First-principles data

Compound & System & Theory & Remark & Minimum over time of the distance from the projectile to the nearest F atom [Å] & Minimum over time of the distance from the projectile to the nearest Si atom [Å] & Maximum recoil energy of any Si target atom [eV] & Maximum recoil energy of any F target atom [eV] \\
\hline
F/Si(100) at a coverage of 13.5 atoms/nm² (starting from the clean p(2×2) buckled-dimer surface) & one impact of a neutral 75 eV Ar atom, incident along the normal, aimed at a point 0.1 Å from the middle of the widest gap between the top atoms, on a line that passes 1.44 Å from F 0.5 Å below the top and 0.89 Å from Si 3.5 Å below the top, slab at 0 K & r²SCAN molecular dynamics & one trajectory, not a mean & 1.65 & 1.29 & 46.25 & 3.62 \\